First-principles data

| Compound | Case | Theory | Remark | Result |
|---|---|---|---|---|
| HCOOH on the (110) surface of molybdenum precovered with 7.1 fluorine atoms per nm² | 1.12 nm² of surface per periodic cell | rev-vdW-DF2 | this method missed its lab check on clean surfaces; the layer rearranges into a higher form than its reference, and a lower one may exist | ΔE_ads (negative for stable adsorption) -1.36 eV; adsorption energy penalty vs. the clean surface (positive = weaker binding) 0.33 eV |
| adsorbed NH on amorphous HfO2 at an OH coverage of 6.7 groups per nm² | molecularly adsorbed at 0.84 per nm² | ωB97M-V//r2SCAN+rVV10 | not checked against measurements; one small patch, and a learned potential made the glass; a bond of the surface opens | binding energy to the surface (negative if bound) -2.15 eV |
| WF6 on partially silylated alpha-cristobalite SiO2(101) with 2.4 OSiMe3 and 2.4 OH per nm² | molecularly adsorbed at 0.61 per nm² | CCSD(T)-corrected RPA+rSE//r2SCAN+rVV10 | not checked against measurements; one of several forms of this termination | binding energy to the surface (negative if bound) -0.33 eV |
| SiMe4 adsorbed on 4H-SiC(0001), with one OH on each top Si atom | molecularly adsorbed at 1.02 per nm² | r2SCAN+rVV10 | not checked against measurements; an idealized termination | binding energy to the surface (negative if bound) -0.35 eV |
| H adatom on Br-terminated Si(100)(2×1), both atoms of each dimer bearing one Br | adsorbate density 0.85 nm^-2 | RPBE-D3//r2SCAN+rVV10 | not checked against measurements; a bond of the surface opens | binding energy to the surface (negative if bound) -1.20 eV; adsorption energy relative to ½ H2 1.08 eV |
| HfCp2Cl2 adsorbed on hydroxylated anatase TiO2(001), with 4.7 terminal OH per nm² | molecularly adsorbed at 0.78 per nm² | RPBE-D3//r2SCAN+rVV10 | not checked against measurements; the real surface's reconstruction is left out | binding energy to the surface (negative if bound) -1.00 eV |
| AlMeCl2 adsorbed on bare C54-TiSi2(001) | molecularly adsorbed at 0.64 per nm² | rev-vdW-DF2 | not checked against measurements; the thin slab distorts; counts from the monomer, though the vapour can be largely dimers; the surface is metastable, as it has a lower form; at best metastable, as a reacted form is lower in r2SCAN+rVV10 | binding energy to the surface (negative if bound) -2.49 eV |
| NH3 on an otherwise clean Nb(110) surface | molecularly adsorbed at 0.81 per nm² | rev-vdW-DF2 | the same calculation in r2SCAN+rVV10 missed its lab check | binding energy to the surface (negative if bound) -0.99 eV |
| SiMe3(OEt) adsorbed on bare Co(0001) | molecularly adsorbed at 0.68 per nm² | vdW-DF2 | the same calculation in r2SCAN+rVV10 missed its lab check | binding energy to the surface (negative if bound) -0.53 eV |
| Rh(211) with adsorbed cyclo-CH2CH2CH2CH2CH2CH2CH2CH2 | - | optB88-vdW//rev-vdW-DF2 | the same calculation in rev-vdW-DF2 missed its lab check | ΔE_ads (negative for stable adsorption) -1.09 eV; formation energy ΔE_f with respect to gaseous CH4 and H2 4.37 eV |
| N2H4 on N-terminated ε-TaN(10-11) | - | optB88-vdW//rev-vdW-DF2 | the same calculation in rev-vdW-DF2 missed its lab check | ΔE_ads (negative for stable adsorption) -2.05 eV; formation energy ΔE_f with respect to gaseous NH3 and H2 -0.17 eV |
| CH3NCH2 adsorbed on Si-terminated Mo3Si(110) | - | optB88-vdW//rev-vdW-DF2 | the same calculation in rev-vdW-DF2 missed its lab check | ΔE_ads (negative for stable adsorption) -1.66 eV; formation energy w.r.t. CH4(g) + NH3(g) + H2(g) 1.39 eV |
| N2H4 adsorbed on a bare RuAl(110) slab | molecularly adsorbed at 1.00 per nm² | r2SCAN+rVV10 | this method missed its lab check | binding energy to the surface (negative if bound) -1.65 eV |
| tBuNH2 adsorbed on fluorinated α-Al2O3(0001), with 15.3 bridging F per nm² | molecularly adsorbed at 0.73 per nm² | RPBE-D3//r2SCAN+rVV10 | not checked against measurements | binding energy to the surface (negative if bound) -0.33 eV |
| Ru(CO)4 adsorbed on Ru(0001) precovered with 9.8 H per nm² | 1.02 nm² cell | optB88-vdW//rev-vdW-DF2 | the same calculation in rev-vdW-DF2 missed its lab check on clean surfaces; it may split as it lands | ΔE_ads (negative for stable adsorption) -3.33 eV |
| C2H4/W(110) | - | r2SCAN+rVV10//rev-vdW-DF2 | the same calculation in rev-vdW-DF2 missed its lab check | ΔE_ads (negative for stable adsorption) -2.23 eV; formation energy ΔE_f with respect to gaseous CH4 and H2 0.38 eV |
| atomic Cl adsorbed on fluorinated bixbyite In2O3(111), with 3.4 bridging F per nm² | coverage 0.56 per nm² | HSE06-D3//r2SCAN+rVV10 | not checked against measurements; the gap nearly closes, so it's sensitive to the cell and method | binding energy to the surface (negative if bound) -1.00 eV; adsorption energy relative to ½ Cl2 0.31 eV |
| HfCp(NMe2)3 adsorbed on bare Si0.5Ge0.5(100), with buckled dimers (p(2×2)) | molecularly adsorbed at 0.82 per nm² | HSE06-D3//r2SCAN+rVV10 | the same calculation in r2SCAN+rVV10 missed its lab check; partly dissociated, with a bond stretched by over 18%; one random arrangement of the alloy; at best metastable, as a reacted form is lower in r2SCAN+rVV10 | binding energy to the surface (negative if bound) -2.39 eV |
| AlI/IrAl(110) with mixed Al/Ir termination | - | optB88-vdW//rev-vdW-DF2 | the same calculation in rev-vdW-DF2 missed its lab check | ΔE_ads (negative for stable adsorption) -3.32 eV; E_form (ref. Al(s), HI(g), H2(g)) -3.01 eV |
| atomic hydrogen adsorbed on the clean (111) facet of Ir | adsorbate density 0.98 nm^-2 | rev-vdW-DF2 | the same calculation in r2SCAN+rVV10 missed its lab check | binding energy to the surface (negative if bound) -2.86 eV; adsorption energy relative to ½ H2 -0.43 eV |
| HfCl4 on the clean Ti-terminated TiN(111) surface | molecularly adsorbed at 1.08 per nm² | r2SCAN+rVV10 | this method missed its lab check; the program warned about an electronic state; partly dissociated, with a bond stretched by over 18%; may include a change of the slab's magnetic state; the slab's magnetism is unchecked; the slab's magnetism is probably much exaggerated; at best metastable, as a reacted form is lower in r2SCAN+rVV10 | binding energy to the surface (negative if bound) -3.92 eV |
| NH3/RhSi(011) (MnP-type, Si-terminated, axes b < a < c) | - | rev-vdW-DF2 | this method missed its lab check | ΔE_ads (negative for stable adsorption) -1.16 eV |
| H2S adsorbed on fluorinated wurtzite ZnO(0001), with 5.6 bridging F per nm² | coverage 0.92 per nm², intact | HSE06-D3//r2SCAN+rVV10 | not checked against measurements; the slab has an unscreened polarization field; at best metastable, as a reacted form is lower in r2SCAN+rVV10 | binding energy to the surface (negative if bound) -0.81 eV |
| SiH3(NMe2) adsorbed on amorphous InGaZnO4 with 6.9 OH per nm² | coverage 0.86 per nm², intact | RPBE-D3//r2SCAN+rVV10 | not checked against measurements; partly dissociated, with a bond stretched by over 18%; one small patch, and a learned potential made the glass; the surface is metastable, as it has a lower form | binding energy to the surface (negative if bound) -1.02 eV |